DFT results

crystal, space group, system, method, result, experiment
As2 Er1 Ni4, P42/mnm, -, r2SCAN, phonon-limited resistivity at 300 K along the best direction 23.96 μΩ cm, -
LaRhPdGe2, P4/nmm, -, anisotropic Eliashberg theory in r²SCAN, superconducting temperature by anisotropic Eliashberg theory in r2SCAN 3.8 K, -
YS2 (yttrium disulfide), C2/m, -, HSE06, lattice thermal conductivity in its best direction at 300 K by the Boltzmann equation in HSE06 9.38 W/(m K), -
chalcopyrite-ordered Ga2SbAs, -, (116) face, r2SCAN, surface energy 0.73 J/m², -
Nb3 Ta4, R-3m, -, r²SCAN+D4, energy of formation 0.00 eV per atom, -
Ag1 F6 Ni1, P-1, -, r2SCAN, free path beyond which half of the heat is carried at 300 K by the Boltzmann equation in r2SCAN 13.3 nm; share of the heat-carrying phonons' scattering that is by four-phonon collisions at 300 K by the Boltzmann equation in r2SCAN 15.9 %, -
Ni1 O4 Te1, P2/c, -, r2SCAN, net moment 0.00 μB per atom, -
Dy3 S7 Sc2, C2/m, -, r2SCAN, "resistivity at 300 K of a square wire 8 nm wide in r2SCAN, with any correction for spin-orbit coupling 55.1 μΩ cm; Drude lifetime of the electrons at 300 K in r2SCAN, with any correction for spin-orbit coupling 14.9 fs; phonon-limited resistivity at 77 K by Ziman's formula in r2SCAN, with any correction for spin-orbit coupling 10.84 μΩ cm; plasma energy in r2SCAN, with any correction for spin-orbit coupling 2.05 eV; rise of the phonon-limited resistivity with temperature at 300 K 0.376 % per K; ratio of the highest to the lowest resistivity by direction in r2SCAN, with any correction for spin-orbit coupling 14.45", -
cubic scandia, Ia-3, -, HSE06, calculated band gap 5.69 eV, band gap 6.3 eV (bixbyite)
As1 C2 Th2, C2/c, -, r2SCAN, bulk modulus 109 GPa, -
Ra2CuScO4, P4/mmm, -, HSE06, calculated least direct gap 3.76 eV; calculated band gap with spin-orbit coupling 3.53 eV, -
Na2 Pd1 Sr3, Cmmm, -, r2SCAN, energy of formation -0.22 eV per atom, -
In2Ge2O7, Fd-3m, -, HSE06, calculated least direct gap 3.12 eV, In2Ge2O7 (C2/m): band gap 4.43 eV
MgGeP2, I-42d, -, r²SCAN+rVV10, lattice thermal conductivity along a at 300 K by the Boltzmann equation in r2SCAN 21.71 W/(m K); lattice thermal conductivity along b at 300 K by the Boltzmann equation in r2SCAN 21.71 W/(m K); lattice thermal conductivity along c at 300 K by the Boltzmann equation in r2SCAN 24.87 W/(m K); free path beyond which half of the heat is carried at 300 K by the Boltzmann equation in r2SCAN 187.7 nm; mean lattice thermal conductivity with one isotope of each element at 300 K by the Boltzmann equation in r2SCAN 23.96 W/(m K); share of the heat-carrying phonons' scattering that is by four-phonon collisions at 300 K by the Boltzmann equation in r2SCAN 6.7 %, -
YPt2Si, Pnma, -, r2SCAN, shear modulus 55 GPa; Young's modulus 147 GPa, -
ZrP2Se6, R3, -, r²SCAN+rVV10, density 4.26 g/cm³; energy above competing phases -2 meV/atom; cohesive energy 3.85 eV/atom, -